Mo2W2PdPt7 (space group Pmm2) by LDA → near-Fermi-level density of states (DOS, window half-width ≈ 0.4 eV) 0.569 states/eV per atom
ordered PbZnSe1.6Te0.4 (space group P1), S_Se center (site 8 of 8), 1 out of 16 by HSE06 (remark: doubtful: it includes the strain energy of another functional's geometry) → ΔE_sub 0.1 eV
Ca2MgO3 (11-20) surface (space group P-3m1), 8.1 Å slab by HSE06 → ionization energy 4.6 eV
TiRu3RhAl3 (110) surface (space group P4mm), 4.2 Å slab by r2SCAN → surface energy σ 2.5 J m-2
Pd5AuIn6 (space group P2/m), (001) surface, 20.9 Å film by HSEsol → work function 4.7 eV
MnFe2Co (space group Pmm2) by PBEsol → incompressibility 220 GPa
YRuZn2 (space group I4/mmm) by PET-OMat-S (machine-learned potential) → Hill shear modulus 32.06 GPa, Young's modulus E in the Hill approximation 87.27 GPa, elastic stiffness constant C11 141.1 GPa, elastic stiffness constant C12 108.3 GPa, elastic stiffness constant C13 78.83 GPa, elastic stiffness constant C33 133.7 GPa
VSnSSe3 (space group Pm), nanosheet, layer count 1 by BEEF-vdW → cleavage energy 0.2 J m-2
ZrS2Br2 (space group P-1), sheet, 4 layers by r2SCAN+D3(BJ)-ATM → hole conductivity effective mass (directional harmonic mean) 2.640 m₀
Ti3PdAl2, (100)-oriented film, approximately 10 Å in thickness, {110}-oriented in the parent tetragonal frame, gallium in place of the outermost aluminum by r2SCAN (remark: doubtful) → magnetic moment per atom 0.4 Bohr magnetons per atom
MgCd3STe3 (space group R3m) by HISS → computed band gap Eg 1.7 eV
TiMn2Sb (space group Fm-3m) by BEEF-vdW → near-Fermi-level density of states (DOS, window half-width ≈ 0.2 eV) 0.689 states/eV per atom, avg. Fermi velocity vF 2.165 10⁵ m/s, spin polarization around the Fermi energy -76.69 %, largest local spin magnetic moment μ_spin 0.638 μ_B